DFT results

SevenNet-l3i5 (machine-learned potential) run on TiZrHf2C2Si2 (Pm), 1/1 SL finished: Voigt–Reuss–Hill shear modulus = 90.85 GPa, E_Hill = 229.2 GPa, Γ-point frequency of the computational cell's topmost phonon branch = 583.0 cm-1, ν_VRH = 0.261, longitudinal sound speed in the polycrystalline material = 5.853 km/s, S-wave velocity of the polycrystalline material = 3.328 km/s
SevenNet-0 (machine-learned potential) run on barium strontium copper silicide (BaSrCu6Si2) (P21/m), 2/2 SL finished: Voigt–Reuss–Hill shear modulus = 24.37 GPa, E_Hill = 64.72 GPa, ν_VRH = 0.328, longitudinal sound speed in the polycrystalline material = 4.003 km/s, S-wave velocity of the polycrystalline material = 2.026 km/s, Debye temperature Θ_D from the average sound velocity = 255.5 K
PET-MAD-S 1.6 (machine-learned potential) run on barium silver bismuth antimonide (Ba2Ag2BiSb) (P-6m2), 1/1 SL finished: Voigt–Reuss–Hill shear modulus = 26.82 GPa, E_Hill = 65.14 GPa, Γ-point frequency of the computational cell's topmost phonon branch = 133.3 cm-1, ν_VRH = 0.214, longitudinal sound speed in the polycrystalline material = 3.249 km/s, S-wave velocity of the polycrystalline material = 1.959 km/s
MACE-MPA-0 (machine-learned potential) run on Ti4CrMoCo2 intermetallic (Pmma), 2/2 SL finished: Voigt–Reuss–Hill shear modulus = 50.15 GPa, E_Hill = 136.2 GPa, ν_VRH = 0.358, longitudinal sound speed in the polycrystalline material = 5.771 km/s, S-wave velocity of the polycrystalline material = 2.715 km/s, Debye temperature Θ_D from the average sound velocity = 377.9 K
PET-OMat-S (machine-learned potential) run on LaYAg2 intermetallic (Fm-3m) finished: Voigt–Reuss–Hill shear modulus = 15.52 GPa, E_Hill = 42.64 GPa, elastic modulus C11 = 76.67 GPa, elastic modulus C12 = 46.00 GPa, elastic modulus C44 = 15.65 GPa, ν_VRH = 0.374
MACE-MPA-0 (machine-learned potential) run on Pd2Ni2GeSi (P4/mmm), 2/2 SL finished: Voigt–Reuss–Hill shear modulus = 41.29 GPa, E_Hill = 112.9 GPa, elastic modulus C11 = 202.0 GPa, elastic modulus C12 = 108.5 GPa, elastic modulus C13 = 114.5 GPa, elastic modulus C33 = 191.1 GPa
PET-OMat-S (machine-learned potential) run on tantalum tungsten nitride (TaWN) (P4/nmm) finished: Voigt–Reuss–Hill shear modulus = 157.6 GPa, E_Hill = 405.6 GPa, elastic modulus C11 = 508.9 GPa, elastic modulus C12 = 272.2 GPa, elastic modulus C13 = 189.1 GPa, elastic modulus C33 = 534.3 GPa
PET-OMAD-S (machine-learned potential) run on Pt4Ta2Zr2SiGe3 (Pm), 1/1 SL finished: Voigt–Reuss–Hill shear modulus = 68.76 GPa, E_Hill = 184.1 GPa, Γ-point frequency of the computational cell's topmost phonon branch = 388.8 cm-1, ν_VRH = 0.339, longitudinal sound speed in the polycrystalline material = 4.554 km/s, S-wave velocity of the polycrystalline material = 2.249 km/s
PBEsol run on BAl2PSb2 (Imm2) finished: Voigt–Reuss–Hill shear modulus = 38.32 GPa, E_Hill = 97.58 GPa, Γ-point frequency of the computational cell's topmost phonon branch = 541.3 cm-1, ν_VRH = 0.273, calculated Vickers hardness (empirical relation) = 5.787 GPa, longitudinal sound speed in the polycrystalline material = 5.355 km/s
EAM (force field) run on Ti2Cu3Ag3 intermetallic (Pmm2), 1/1 SL finished: Voigt–Reuss–Hill shear modulus = 32.96 GPa, E_Hill = 90.58 GPa, Γ-point frequency of the computational cell's topmost phonon branch = 257.1 cm-1, ν_VRH = 0.374, longitudinal sound speed in the polycrystalline material = 4.511 km/s, S-wave velocity of the polycrystalline material = 2.024 km/s
PET-OMat-S (machine-learned potential) run on Zr4CoPt intermetallic (I422) finished: Voigt–Reuss–Hill shear modulus = 18.31 GPa, E_Hill = 52.36 GPa, elastic modulus C11 = 162.6 GPa, elastic modulus C12 = 133.7 GPa, elastic modulus C13 = 97.01 GPa, elastic modulus C33 = 150.4 GPa
PET-OMat-S (machine-learned potential) run on TaNbB3 (C2/m), 2 + 2 superlattice finished: Voigt–Reuss–Hill shear modulus = 203.5 GPa, E_Hill = 490.0 GPa, ν_VRH = 0.204, longitudinal sound speed in the polycrystalline material = 7.386 km/s, S-wave velocity of the polycrystalline material = 4.504 km/s, Debye temperature Θ_D from the average sound velocity = 684.3 K
PBEsol run on IrGeP (Pmn21) finished: Voigt–Reuss–Hill shear modulus = 116.1 GPa, E_Hill = 288.6 GPa, ν_VRH = 0.243, longitudinal sound speed in the polycrystalline material = 5.729 km/s, S-wave velocity of the polycrystalline material = 3.337 km/s, Debye temperature Θ_D from the average sound velocity = 440.1 K
MACE-MPA-0 (machine-learned potential) run on CdTiAlGa intermetallic (Pmm2), 2/2 SL finished: Voigt–Reuss–Hill shear modulus = 55.81 GPa, E_Hill = 140.8 GPa, ν_VRH = 0.261, longitudinal sound speed in the polycrystalline material = 5.224 km/s, S-wave velocity of the polycrystalline material = 2.970 km/s, Debye temperature Θ_D from the average sound velocity = 383.3 K
PBEsol run on Mn2Rh2Co2AlGa (P-4m2), 1 + 1 superlattice finished: Voigt–Reuss–Hill shear modulus = 98.50 GPa, E_Hill = 256.0 GPa, ν_VRH = 0.299, longitudinal sound speed in the polycrystalline material = 6.199 km/s, S-wave velocity of the polycrystalline material = 3.317 km/s, Debye temperature Θ_D from the average sound velocity = 477.9 K
PBEsol run on MgAl2Se2S2 (P-4), 2 + 2 superlattice finished: Voigt–Reuss–Hill shear modulus = 20.06 GPa, E_Hill = 51.28 GPa, ν_VRH = 0.278, longitudinal sound speed in the polycrystalline material = 4.616 km/s, S-wave velocity of the polycrystalline material = 2.560 km/s, Debye temperature Θ_D from the average sound velocity = 297.4 K
SevenNet-0 (machine-learned potential) run on yttrium cobalt germanide (YCo2Ge) (Cmcm) finished: Voigt–Reuss–Hill shear modulus = 43.23 GPa, E_Hill = 116.5 GPa, Γ-point frequency of the computational cell's topmost phonon branch = 258.9 cm-1, ν_VRH = 0.348, longitudinal sound speed in the polycrystalline material = 5.088 km/s, S-wave velocity of the polycrystalline material = 2.458 km/s
PET-MAD-S 1.6+D3(BJ) (machine-learned potential) run on Zn2Rb2AsP (P-3m1), 2/2 SL finished: Voigt–Reuss–Hill shear modulus = 28.09 GPa, E_Hill = 67.94 GPa, ν_VRH = 0.209, longitudinal sound speed in the polycrystalline material = 4.234 km/s, S-wave velocity of the polycrystalline material = 2.567 km/s, Debye temperature Θ_D from the average sound velocity = 283.4 K
r²SCAN run on ordered CdSe0.5S0.5 (P3m1), 2/2 SL finished: Voigt–Reuss–Hill shear modulus = 15.65 GPa, E_Hill = 42.93 GPa, ν_VRH = 0.372, longitudinal sound speed in the polycrystalline material = 3.867 km/s, S-wave velocity of the polycrystalline material = 1.746 km/s, Debye temperature Θ_D from the average sound velocity = 195.0 K
PET-OMAD-S (machine-learned potential) run on Au2AgIn intermetallic (Pmmn) finished: Voigt–Reuss–Hill shear modulus = 22.58 GPa, E_Hill = 63.50 GPa, ν_VRH = 0.406, longitudinal sound speed in the polycrystalline material = 3.147 km/s, S-wave velocity of the polycrystalline material = 1.253 km/s, Debye temperature Θ_D from the average sound velocity = 161.9 K
EAM (force field) run on CoNiFeCu intermetallic (Pmm2), 1/1 SL finished: Voigt–Reuss–Hill shear modulus = 55.04 GPa, E_Hill = 145.9 GPa, ν_VRH = 0.326, longitudinal sound speed in the polycrystalline material = 4.972 km/s, S-wave velocity of the polycrystalline material = 2.527 km/s, Debye temperature Θ_D from the average sound velocity = 374.5 K
PET-OMat-S (machine-learned potential) run on PtMn2Ni2 (P4/n), 2 + 2 superlattice finished: Voigt–Reuss–Hill shear modulus = 102.2 GPa, E_Hill = 269.8 GPa, ν_VRH = 0.320, longitudinal sound speed in the polycrystalline material = 5.669 km/s, S-wave velocity of the polycrystalline material = 2.920 km/s, Debye temperature Θ_D from the average sound velocity = 428.8 K
PET-MAD-S 1.6 (machine-learned potential) run on vanadium molybdenum germanide (VMoGe4) (Cmmm), 1/1 SL finished: Voigt–Reuss–Hill shear modulus = 134.7 GPa, E_Hill = 311.0 GPa, ν_VRH = 0.154, longitudinal sound speed in the polycrystalline material = 6.317 km/s, S-wave velocity of the polycrystalline material = 4.038 km/s, Debye temperature Θ_D from the average sound velocity = 539.9 K
GFN1-xTB (tight binding) run on Si2SnGe (P-4m2), 1 + 1 superlattice finished: Voigt–Reuss–Hill shear modulus = 25.75 GPa, E_Hill = 69.23 GPa, ν_VRH = 0.344, calculated Vickers hardness (empirical relation) = 3.888 GPa, longitudinal sound speed in the polycrystalline material = 5.130 km/s, S-wave velocity of the polycrystalline material = 2.501 km/s
PET-OMat-S (machine-learned potential) run on rubidium potassium copper carbide (RbKCu2C4) (P-4m2), 1/1 SL finished: Voigt–Reuss–Hill shear modulus = 16.73 GPa, E_Hill = 43.13 GPa, Γ-point frequency of the computational cell's topmost phonon branch = 1969 cm-1, ν_VRH = 0.289
MACE-MPA-0 (machine-learned potential) run on NbCo4Cu (F-43m) finished: Voigt–Reuss–Hill shear modulus = 82.08 GPa, E_Hill = 217.5 GPa, elastic modulus C11 = 299.4 GPa, elastic modulus C12 = 161.1 GPa, elastic modulus C44 = 92.05 GPa, ν_VRH = 0.325
PET-OMat-S (machine-learned potential) run on WFeCo4 intermetallic (F-43m) finished: Voigt–Reuss–Hill shear modulus = 89.57 GPa, E_Hill = 232.4 GPa, elastic modulus C11 = 298.3 GPa, elastic modulus C12 = 137.3 GPa, elastic modulus C44 = 96.19 GPa, Γ-point frequency of the computational cell's topmost phonon branch = 410.9 cm-1
MACE-MPA-0+D3(BJ) (machine-learned potential) run on WMo3Te2S2Se4 (Pm), 2/2 SL finished: Voigt–Reuss–Hill shear modulus = 32.20 GPa, E_Hill = 80.79 GPa, Γ-point frequency of the computational cell's topmost phonon branch = 411.4 cm-1, ν_VRH = 0.255
SevenNet-0 (machine-learned potential) run on Co2PtCu3 intermetallic (Amm2) finished: Voigt–Reuss–Hill shear modulus = 46.58 GPa, E_Hill = 127.3 GPa, Γ-point frequency of the computational cell's topmost phonon branch = 226.0 cm-1, ν_VRH = 0.366, longitudinal sound speed in the polycrystalline material = 4.453 km/s, S-wave velocity of the polycrystalline material = 2.045 km/s
SevenNet-l3i5 (machine-learned potential) run on AgAu (Pbcm), 2 + 2 superlattice finished: Voigt–Reuss–Hill shear modulus = 20.79 GPa, E_Hill = 58.72 GPa, ν_VRH = 0.412, longitudinal sound speed in the polycrystalline material = 3.159 km/s, S-wave velocity of the polycrystalline material = 1.220 km/s, Debye temperature Θ_D from the average sound velocity = 156.8 K
vdW-DF-cx run on francium zinc cadmium arsenide (Fr2ZnCdAs2) (P-6m2), 1/1 SL finished: Voigt–Reuss–Hill shear modulus = 16.77 GPa, E_Hill = 42.21 GPa, elastic modulus C11 = 67.82 GPa, elastic modulus C12 = 30.29 GPa, elastic modulus C13 = 9.13 GPa, elastic modulus C33 = 43.64 GPa
PET-OMat-S (machine-learned potential) run on Fe4Co2SiGe (Pmn21), 2 + 2 superlattice finished: Voigt–Reuss–Hill shear modulus = 91.64 GPa, E_Hill = 240.8 GPa, ν_VRH = 0.314, longitudinal sound speed in the polycrystalline material = 6.468 km/s, S-wave velocity of the polycrystalline material = 3.370 km/s, Debye temperature Θ_D from the average sound velocity = 499.3 K